Computed values

Calculations on Al5As3P2 (R3m) with r2SCAN yield a direction-averaged hole mass mh (harmonic mean) of 0.318 m₀.
Calculations on TaHfLuO6 (P4_2nm) with r2SCAN yield a direction-averaged hole mass mh (harmonic mean) of 3.060 m₀.
With mTASK, we obtain for Li6S2Se (I4/mmm) (remark: doubtful) a direction-averaged hole mass mh (harmonic mean) of 0.878 m₀.
Calculations on Pb3S2I2 (C2/m) with HISS yield a direction-averaged hole mass mh (harmonic mean) of 0.358 m₀.
With r2SCAN, we obtain for RaLi2SiSe4 (I-42m) a direction-averaged hole mass mh (harmonic mean) of 0.834 m₀.
With PBEsol, we obtain for ZrRb2I6 (Fm-3m) (remark: doubtful) a direction-averaged hole mass mh (harmonic mean) of 0.779 m₀.
Calculations on NaCs2P (P6_3/mmc) with LDA (remark: doubtful: it relaxed to a cell whose proportions differ from the given one's by over 8%) yield a direction-averaged hole mass mh (harmonic mean) of 2.108 m₀ and an ω_max(Γ) of the simulation cell of 182.0 cm-1.
With PBEsol, we obtain for SnHf2SiO8 (Cmm2) a direction-averaged hole mass mh (harmonic mean) of 1.926 m₀, a Voigt–Reuss–Hill shear modulus of 115.7 GPa, a VRH-averaged elastic modulus E of 297.1 GPa, a Poisson's ratio (Hill) of 0.284 and a polycrystalline P-wave velocity of 6.983 km/s.
Calculations on CaSrI2Br2 (P-1) with r2SCAN yield a direction-averaged hole mass mh (harmonic mean) of 1.286 m₀.
Calculations on Mg2Sb3As (C2) with optB86b-vdW yield a direction-averaged hole mass mh (harmonic mean) of 0.180 m₀ and a mixing energy relative to MgAs2 and MgSb2 in the I4122 structure of 3.256 meV/atom.
Calculations on RhAgS2 (R-3m) with r2SCAN yield a direction-averaged hole mass mh (harmonic mean) of 0.924 m₀.
Calculations on Sn2SiGeO8 (I-4m2) with LDA yield a direction-averaged hole mass mh (harmonic mean) of 2.501 m₀, a Voigt–Reuss–Hill shear modulus of 78.15 GPa, a VRH-averaged elastic modulus E of 207.7 GPa, a c11 of 354.6 GPa and a c12 of 69.59 GPa.